DFT results

## a-InGaZnO4 obtained at a quenching rate of 270 K ps⁻¹, Zn atom (bonded to 4 O at 1.91 to 2.06 Å), quenched sample no. 3, free of defects
LAK on r²SCAN geometries results
remark: such values missed their lab check; a learned potential made the glass
quadrupole coupling C_Q of ⁶⁷Zn: -19.0 MHz